Calculated properties

LDA run on AuIrHf4Si4 in No. 83 (remark: doubtful: it includes the strain energy of another functional's geometry) finished: energy of mixing ΔE_mix (reference states: Hf2IrSi2 and Hf2AuSi2, both in space group P4/mbm) = 13.20 meV per atom